Task: estimate the hybrid DFT (HSE06) result for the S_C–V_C center in 4H-carborundum (minimum-energy configuration at every charge state) (remark: its two charges lie on unlike sites or axes; not checked against measurements).
Answer: (+1/0) charge transition level above the VBM at -1.5% hydrostatic volume change 1.707 eV, (+1/0) charge transition level above the VBM at +1.5% hydrostatic volume change 1.678 eV, (+1/0) charge transition level above the VBM at -2% biaxial strain in the (001) plane 1.825 eV, CTL (+1/0) from the valence band edge at -1% strain, [100] uniaxial loading, most favourable orientation 1.609 eV and CTL (+1/0) from the valence band edge at +1% strain, [100] uniaxial loading, most favourable orientation 1.616 eV